TiFeAs (P-62m)
functional: DFT-r2SCAN
E_form: -0.68 eV atom⁻¹

Rb2Sr(O2)2He (I-42d)
functional: DD-r2SCANH with spin-orbit coupling
calculated band gap Eg: 7.53 eV

PbPt2I6 (P-1)
functional: r2SCAN+rVV10
total magnetic moment per atom: 0.00 Bohr magnetons per atom

Ba5Te3I4 (C2/m)
functional: DFT-r2SCAN
ρ_calc: 4.51 g/cc
E_coh per atom: 3.85 eV atom⁻¹

LiOH (P4/nmm)
functional: DFT-HSE06
calculated smallest direct gap: 6.04 eV

LiCoVO4 (Imma)
functional: r2SCAN+U
total magnetic moment per atom: 0.00 Bohr magnetons per atom

AlO(OH)·H2O (Pc)
functional: r2SCAN+rVV10
ρ_calc: 2.59 g/cc
decomposition energy (negative if stable): 61 meV atom⁻¹
E_coh per atom: 4.62 eV atom⁻¹
observed: Al(OH)3 (P21/c): cohesive energy 716.42 kcal/mol (enthalpy of atomisation at 298.15 K); Al(OH)3 (gibbsite, P21/c): density 2.43 g/cm³

Sb2Te (Cmcm)
functional: r2SCAN+D4
ρ_calc: 6.23 g/cc
decomposition energy (negative if stable): 100 meV atom⁻¹
density of states at the Fermi level: 0.17 per eV per atom